DFT results

## TiSe (space group #194)
DFT-LDA results
total magnetic moment per atom: 0.00 μ_B/atom

## Fe6Zn2C (space group #225)
r²SCAN results
total magnetic moment per atom: 1.66 μ_B/atom

## BaLa3MgAlO8 (space group #38)
r²SCAN results
total magnetic moment per atom: 0.00 μ_B/atom

## Zr3CSb (space group #63)
r²SCAN results
total magnetic moment per atom: 0.00 μ_B/atom

## Ag3TeS (space group #2)
r2SCAN+rVV10 results
total magnetic moment per atom: 0.00 μ_B/atom

## ZrSnTe4 (space group #36)
vdW-DF3-opt2 results
total magnetic moment per atom: 0.00 μ_B/atom

## ZrCrMn (space group #6)
r²SCAN results
total magnetic moment per atom: 0.01 μ_B/atom

## In8As8OS31 (space group #1)
HSEsol results
total magnetic moment per atom: 0.00 μ_B/atom

## Ag5SiO4 (space group #58)
HSE results
total magnetic moment per atom: 0.00 μ_B/atom

## Bi3ScO6 (space group R-3)
HSE results
total magnetic moment per atom: 0.00 μ_B/atom

## Ga2SnTe (space group #122)
DFT-LDA results
total magnetic moment per atom: 0.00 μ_B/atom

## SrCu2GeS4 (space group #121)
HSE results
total magnetic moment per atom: 0.00 μ_B/atom

## Ca2Pd5P2 (space group #123)
r²SCAN results
total magnetic moment per atom: 0.00 μ_B/atom

## Li2MnSnO4 (space group #119)
r²SCAN results
total magnetic moment per atom: 0.00 μ_B/atom

## Ca2ScSbO6 (space group P21/c)
r2SCAN+rVV10 results
total magnetic moment per atom: 0.00 μ_B/atom

## Ta6W5Ir (space group #71)
r2SCAN+rVV10 results
total magnetic moment per atom: 0.00 μ_B/atom